LiYAuGa in #216 was studied in HSE06 hybrid DFT (remark: doubtful), where its average vF equals 8.008 10⁵ m/s.
Within DFT (PBEsol), Ru2RhNi in #10 is found to have a B0 of 301 GPa.
Cr2PdNi3P3 in #38 was studied in SevenNet-l3i5 (machine-learned potential), where its B0 equals 202 GPa.
GaB2N2P in #119 was studied in DFT (PBEsol), where its mh* (harmonic average over directions) equals 0.329 m_e, its polycrystalline shear modulus in the Voigt-Reuss-Hill approximation equals 164.6 GPa, its E_VRH equals 393.2 GPa, its elastic constant C11 equals 450.2 GPa and its elastic constant C12 equals 38.41 GPa.
Within TM, CaCu2SiAs in #107 is found to have a volume of 16.3 Å^3/atom.
Al2C in P63/mmc was studied in r2SCAN+D3(BJ), where its volume equals 13.0 Å^3/atom.
CaSnZnSb2 in #36 was studied in DFT (PBEsol), where its minimum optical phonon frequency ω_min at the Γ point (imaginary modes negative) equals 40.67 cm^-1.
SrZrSO6 in #149 was studied in HSE06 hybrid DFT, where its calculated bandgap equals 3.96 eV.
Ti6Nb2VZn3 in #65 (biaxial ε∥ = +1.2%, (001) plane) was studied in r2SCAN meta-GGA (remark: without LO-TO splitting), where its highest optical phonon frequency at Γ equals 255 cm^-1.
TiNb5 in Cmmm (at 2.5 GPa) was studied in r2SCAN meta-GGA, where its maximum distance from Ti to its first-shell neighbors equals 2.869 angstrom and its (V − V0)/V0 equals -1.493 %.
Within optB86b-vdW, cubic Ca2Sn in Fm-3m (remark: without LO-TO splitting) is found to have a highest optical phonon frequency at Γ of 175 cm^-1.
Within DFT-LDA, ZrSnO4 in #65 (pressurized to 4 GPa) (remark: without LO-TO splitting) is found to have a highest optical phonon frequency at Γ of 782 cm^-1.